amorphous As30Ge20Te50 by r²SCAN with HSE06's shift (remark: a learned potential made the glass) => n(1550 nm) 4.196
amorphous Te0.54Sb0.28As0.13Ge0.05 by r²SCAN+rVV10 (remark: a learned potential made the glass) => mass density (ρ) 5.716 g cm⁻³, Young's modulus (Y) 22.0 GPa, average CN 2.70, mean bond length 2.804 Å, formation energy 0.0302 eV atom⁻¹
amorphous Al0.5Si0.3La0.2O1.65 by a learned potential => mass density (ρ) 3.542 g cm⁻³, atomic number density ρ_0 74.25 atoms/nm³, ⟨CN_cation⟩ 4.805
amorphous Te0.48Sb0.33In0.19 by r²SCAN with HSE06's shift (remark: a learned potential made the glass) => n(1550 nm) 4.930